## HfPdAgIn [F4̄3m]
PET-OMAD-S (machine-learned potential) results
lowest Γ-point phonon frequency excluding acoustic modes (imaginary reported as negative): 100.2 cm^-1

## ZrTiPd₁₄ [P4/mmm], Va_Pd⁰ center (site 1 of 5), pure-element reservoirs, 32-atom supercell
HSE06 hybrid DFT results
remark: doubtful: it includes the strain energy of another functional's geometry
formation enthalpy: 1.51 eV